Simulation summary

PBEsol run on ordered Ga0.375Al0.625P (Amm2), neutral P vacancy (VP) (site 6 of 6), 32-atom cell (remark: doubtful) finished: total spin moment per cell = 1 μ_B
WC run on K2H2VOF5 (C2/c), Pb on the vanadium site (Pb_V), 1 in 4 finished: total spin moment per cell = 5 μ_B, max. atomic spin moment m_s = 1.533 μ_B
HISS run on GaAl5As4Sb2 (P3m1), neutral Sb vacancy (VSb) (site 1 of 2), 48-atom cell (remark: doubtful) finished: total spin moment per cell = 0.500 μ_B, max. atomic spin moment m_s = 0.071 μ_B
PBEsol+U run on Ga2SiO5 (Cmcm), Ni on the Ga site (NiGa), 25% Ni finished: total spin moment per cell = 1 μ_B, max. atomic spin moment m_s = 1.139 μ_B
LDA run on CsRbHgSn (Amm2), neutral Hg vacancy (VHg), 32-atom cell (remark: doubtful) finished: total spin moment per cell = 0.000 μ_B
PBEsol run on HP-bismuth oxide (P31c), Pd on the Bi site (PdBi) (5-fold site), 6.25% Pd finished: total spin moment per cell = 1 μ_B, max. atomic spin moment m_s = 0.432 μ_B
HSE06 run on NbCr2Se6 (C2/m), neutral Se vacancy (next to 3 Cr), 27-atom cell finished: total spin moment per cell = 17.04 μ_B, max. atomic spin moment m_s = 3.088 μ_B
LDA run on K2AgSb (Cmcm), Cd on the Ag site (CdAg), 1 in 8 (remark: doubtful) finished: total spin moment per cell = 0.001 μ_B, max. atomic spin moment m_s = 0.000 μ_B
r²SCAN run on YScCu2O4 (P-3m1), Ni on the Cu site (NiCu), 1 in 8 finished: total spin moment per cell = 0.998 μ_B, max. atomic spin moment m_s = 0.930 μ_B
SOGGA run on Ba2V3O9 (P2_1), Bi on the vanadium site (Bi_V) (site 3 of 3), 1 in 6 finished: total spin moment per cell = 0.000 μ_B, max. atomic spin moment m_s = 0.000 μ_B
r²SCAN+D3(BJ) run on CaTlTeI, Se on the I site (SeI) in a sheet, 1 in 9 finished: total spin moment per cell = 1 μ_B, max. atomic spin moment m_s = 0.518 μ_B
GAM run on V2Si2O7 (C2/m), In on the Si site (In_Si), 1 in 6 finished: total spin moment per cell = 11 μ_B, max. atomic spin moment m_s = 1.935 μ_B
TASK run on lithium orthotantalate (Li3TaO4) (P2/c), neutral Li vacancy (VLi) (site 6 of 6), 48-atom cell finished: total spin moment per cell = 1 μ_B, max. atomic spin moment m_s = 0.168 μ_B
SCAN run on 3R-copper indium oxide, Ag on the In site (AgIn), 1 in 7 finished: total spin moment per cell = 2 μ_B, max. atomic spin moment m_s = 0.490 μ_B
PBEsol+SOC run on 6H-zinc sulfide, Rh on the Zn site (RhZn) (site 2 of 3), 1 in 18 finished: total spin moment per cell = 2.994 μ_B, max. atomic spin moment m_s = 1.622 μ_B, maximum absolute local orbital moment = 0.203 μ_B
DD-r²SCANH run on hexagonal perovskite barium nickelate, As on the Ni site (AsNi), 1 in 6 finished: total spin moment per cell = 1 μ_B, max. atomic spin moment m_s = 0.759 μ_B
PBEsol run on TaOI2, neutral Ta vacancy (VTa) in a sheet, 32-atom cell (remark: doubtful: the cell isn't fully relaxed) finished: total spin moment per cell = 0.000 μ_B, max. atomic spin moment m_s = 0.000 μ_B
LDA run on ordered Cd0.5Hg0.5Se0.75Te0.25 (R3m), Sb on the Te site (SbTe), 1 in 4 (remark: doubtful: the moment doesn't fit the electron count, so bands are partly filled on this k-mesh) finished: total spin moment per cell = 0.595 μ_B, max. atomic spin moment m_s = 0.222 μ_B
AM05 run on ordered Mg0.25Cd0.75Se (P3m1), Sb on the Se site (SbSe) (site 1 of 4), 1 in 16 (remark: doubtful: the moment doesn't fit the electron count, so bands are partly filled on this k-mesh) finished: total spin moment per cell = 0.554 μ_B, max. atomic spin moment m_s = 0.128 μ_B
AM05 run on akimotoite (magnesium metasilicate), H on the O site (HO), 1 in 42 finished: total spin moment per cell = 0.999 μ_B, max. atomic spin moment m_s = 0.153 μ_B
r²SCAN+rVV10 run on ordered Mg0.375Cd0.375Zn0.25Se (P-4), Sb on the Cd site (SbCd) (site 2 of 2), 1 in 6 (remark: doubtful: the moment doesn't fit the electron count, so bands are partly filled on this k-mesh) finished: total spin moment per cell = 0.704 μ_B, max. atomic spin moment m_s = 0.252 μ_B
rVV10 run on 3R-gallium selenide, vanadium on the Ga site (site 2 of 2), 25% V (remark: doubtful: the moment doesn't fit the electron count, so bands are partly filled on this k-mesh) finished: total spin moment per cell = 2.237 μ_B, max. atomic spin moment m_s = 2.077 μ_B
PBEsol run on ZnSiPAs (I2_12_12_1), Ge on the As site (GeAs), 1 in 8 (remark: doubtful) finished: total spin moment per cell = 0.182 μ_B, max. atomic spin moment m_s = 0.037 μ_B
r²SCAN run on Cs2LiAlCl6 (Fm-3m), Pb on the Al site (PbAl), 1 in 4 finished: total spin moment per cell = 0.998 μ_B, max. atomic spin moment m_s = 0.227 μ_B